DFT results

Task: estimate the r2SCAN result for a Zn atom (bonded to 4 O; to 5 O without the defect; 3.92 Å from the defect) at an O vacancy holding one H (charge -1; as H on metal; the missing O was bonded to 1 In, 1 Ga and 2 Zn; nearest metals Ga at 1.9 Å, In at 2.2 Å, Zn at 2.2 Å, Zn at 2.7 Å and Zn at 3.6 Å) in amorphous InGaZnO4 (cooled at 270 K/ps) (remark: not checked against measurements; a learned potential made the glass; it may ionize in a larger cell; metals trap two of the electrons, and in HSE06 such forms are almost never as stable as charge +1; without the cell's charged background, about 0.2 eV higher per unit of positive charge; with the core hole its sign may differ).
Answer: initial-state zinc 1s core-electron binding energy minus its mean value in the film without defects 0.31 eV and change in the atom's initial-state Zn 1s binding energy on introducing the defect 0.04 eV